Calculated properties

m-HfO2, S_O-V_O associate
functional: HSE06 hybrid DFT
remark: S_O–v_O(+6) is lower with its parts further apart; S_O–v_O(+6) has rearranged away from the named sites; S_O–v_O(+6) may not be converged; the host may rearrange around S_O–v_O(+6); a level of S_O–v_O may be missing
net spin moment (charge +6): 0 μB